DFT results

InMe3 adsorbed on bare β-Si3N4(10-10), coverage 0.76 per nm², reacted: split into InCH3 (on N) and 2 × CH3 (on Si), 2 In-C bonds opened; r²SCAN+rVV10; shortest bond from adsorbate In to surface N 2.09 Å; shortest bond from adsorbate C to surface Si 1.85 Å